formula & case & functional & remark & reaction energy with each species adsorbed separately [eV] \\
\hline
reaction Ru(chd)* + O* → Ru(cyclo[CH2CHCHCHCHCH])* + OH* on Ru(0001) & chd: 1,3-cyclohexadiene & r2SCAN+rVV10//rev-vdW-DF2 & this method puts whole depositions too far uphill & 0.25 \\
the reaction (CH3)3CNH2* + O* → (CH3)3CNH* + OH* on Mo(110) & - & rev-vdW-DF2 & not checked against measurements & 0.24 \\